We ran HISS + one-dimensional multiphonon theory with HSE06 coupling on As replacing O (As_{O}) in beta-gallium sesquioxide (O site surrounded by 3 Ga atoms averaging 1.87 Å away, m_tot(q = +1) = 0 μB, m_tot(q = 0) = 1 μB, q = 0 not in its ground-state configuration) (remark: one charge is never the lowest (negative U); from an extrapolated curve; other routes probably dominate; such values missed their lab check badly, and real capture can be far faster) and found that its direct NMP electron capture cross section, 300 K, charge state +1 is 1.5e-17 cm².
When Cu replacing Hf (Cu_{Hf}) in monoclinic hafnium(IV) oxide (spin-polarized, total moment 2 μB at charge state +1 and 1 μB at charge state 0) is calculated with HISS + one-dimensional multiphonon theory with HSE06 coupling (remark: the same atoms are lower as another defect; the spin is unsure; the host also self-traps holes; near or past the s-wave limit, so it only shows fast capture; such values missed their lab check badly, and real capture can be far faster), the direct multiphonon-emission cross section for valence-band hole capture at room temperature, q = 0 is 2e-14 cm².